Computed values

crystal & system & functional & remark & ¹⁷O NMR quadrupolar coupling parameter C_Q [MHz] \\
\hline
amorphous InGaZnO4 with a low mass density of 5.24 g cm⁻³ & O atom (bonded to 1 In, 1 Ga and 1 Zn at 1.80 to 2.19 Å), melt-quench model no. 5, without defects & r2SCAN with semicore states & such values missed their lab check; a learned potential made the glass & -3.41 \\